Simulation summary

Formula & Symmetry & Case & Theory & Result \\
\hline
ordered W0.0625Mo0.9375 & No. 221 & - & optB86b-vdW & theoretical band gap 0.00 eV \\
Sr4MgO5 & I4/m & - & rigid-ion Morse (force field) & volume 15.6 Å³/atom \\
TaNbZn4Tl2 & No. 123 & +1% biaxial strain in the (110) plane, other dimensions held & WC & theoretical band gap 0.00 eV \\
Mg2Cd3S3Se2 & R3m & - & PET-OMat-S (machine-learned potential) & energy of formation -0.92 eV/atom \\